interstitial F at the Si-terminated CoSi₂(111)–Ta-terminated WC-type TaN(0001) coincidence boundary, one solute per 0.86 nm² of interface, lattice-matched at 7:12 surface cells with a 10.9° twist, mismatch strain of -2.2% and -2.2% taken up by TaN by DFT (r2SCAN) (remark: not checked against measurements; an idealized interface, with no sites tried inside the TaN) => segregation energy from its most stable form, which pushes one Co off its site into an interstice, in bulk CoSi2 (negative if bound) (most stable site) -0.98 eV